According to DFT (r2SCAN), Cr₃Ni₂Rh₆ (P-1) has a resistivity times mean free path along worst axis of 18.4 ×10⁻¹⁶ Ω m².